Task: estimate the DD-RSH-CAM result for a calcium substitutional on gallium in ZnInGaO$_4$ (space group No. 160) (remark: a lower state may be missing; the carriers may be the host's own; a charge may not be stable; the host's gap may be too wide; this method missed its lab check).
Answer: (0/+) charge transition level above the VBM 0.74 eV and (0/+) charge transition level below the CBM 3.73 eV

Q: What does r²SCAN with half a core hole give for an O atom (neighbours Zn at 1.94 Å (which has 4 O), In at 2.05 Å (5 O), In at 2.16 Å (5 O)) in In-Ga-Zn oxide (amorphous, 4:2:3 metal atomic ratio) (melt-quench model no. 1, without defects, 1 eV smearing, energy calibration from the experimental ZnO peak position) (remark: such values missed their lab check; a learned potential made the glass)?
A: The rising-edge energy at 0.25 Mb in the O K-edge absorption spectrum is 531.42 eV, the centre of gravity of the oxygen K-edge X-ray absorption spectrum over 528–548 eV is 538.39 eV, the position of the 1st of 5 absorption peaks at the O K edge is 533.2 eV, the O K-edge absorption peak energy (2nd of 5 peaks) is 535.3 eV, the O K-edge photoabsorption peak location (no. 3 of 5) is 537.5 eV and the E$_{peak}$ (O K-edge XAS, peak 4 of 5) is 543.6 eV.

Q: What does HSE06 on r²SCAN geometries give for an O atom (bonded to 3 Ga; 2.78 Å from the defect) at an O vacancy holding one H (charge +1; as H on metal; the missing O was bonded to 3 Ga; nearest metals Ga at 1.7 Å, Ga at 2.5 Å, Ga at 2.6 Å, Ga at 3.6 Å and Ga at 3.6 Å) in amorphous form of Ga$_2$O$_3$ (remark: such values missed their lab check; a learned potential made the glass; includes a lasting rearrangement of the glass; the sign means little, as η is near 1)?
A: The C_Q(¹⁷O) is 5.77 MHz.

Q: What does CCSD(T) with measured sublimation enthalpies and rev-vdW-DF2's formation energy of the solid give for the reaction NiCp2(g) + 2/3 Si3H8(g) → NiSi2(s) + 2 CpH(g) + 5/3 H2(g)?
A: The reaction enthalpy at 298 K is -1.91 eV.

Task: estimate the transition-state theory on r²SCAN+rVV10 result for one Xe atom in amorphous SiO$_2$ network (closest guest–host pair Xe···O at 2.93 Å, in one cell's bottleneck, bounded by a ring of 9 Si plus 9 O and centred 2.59 Å from the nearest atom of the glass without the guest) (remark: not checked against measurements; a learned potential made the glass; uncertain by an order of magnitude or more; a real film may be far more permeable).
Answer: log10 P at 25 °C for that cell (dilute-gas permeability P in mol/(m·s·Pa)) -26.4, log10 P at 200 °C for that cell (dilute-gas permeability P in mol/(m·s·Pa)) -21.9, log10 P at 400 °C for that cell (dilute-gas permeability P in mol/(m·s·Pa)) -19.6 and log10 P at 900 °C for that cell (dilute-gas permeability P in mol/(m·s·Pa)) -17.3

Task: estimate the rev-vdW-DF2 result for loss of one H atom from adsorbed Ti(CH$_3$)$_2$ to the surface, forming Ti(CH$_2$)(CH$_3$)* and H*, on Si-terminated TiSi$_2$ (C54) (111).
Answer: r(C···H) of the scissile bond in the transition structure 1.77 Å, ν$_{imag}$ of the transition state (magnitude, slab frozen) 687 cm^-1, transition-state net Bader charge of the adsorbate -0.85 e and zero-point energy contribution to the forward activation barrier -0.14 eV

Q: What does r²SCAN+rVV10 on rescaled rev-vdW-DF2 geometries give for the Ru_Co defect 0.7 Å beneath the Si-terminated (111) surface of CoSi$_2$ (remark: the same calculation in rev-vdW-DF2 missed its lab check on pure metals; the thin clean slab is slightly more stable with its upper planes slid)?
A: The E$_{sub}$ (Ru from Ru(s), Co to FM Co(s)) is 0.26 eV.

Q: What does r²SCAN on r²SCAN+rVV10 geometries give for the reaction Ta-O + H2O → Ta-OH + H-O of one molecule with one Ta-O bond in amorphous Ta2O5 (at one 2.06 Å bond picked for a low transition state, with the attacked Ta bonded to 5 O, and the leaving O to 2 Ta at an angle of 139° to the bond) (remark: the same calculation in r2SCAN+rVV10 missed its lab check on reaction energies; a learned potential made the glass; other bonds change too; the search is unsure in glasses with a metal; the attacked bond doesn't fully break)?
A: The ΔE$_{rxn}$ (vs. free molecule + empty glass, negative = favourable) is -0.31 eV.